Simulation summary

| Compound | Symmetry | Theory | Result |
|---|---|---|---|
| CaPtGa3 | I4mm | DFT-r2SCAN | volume 19 Å³/atom |
| Fe2(PO4)3 | #167 | r²SCAN+U | magnetic moment per atom 0.8 Bohr magnetons per atom |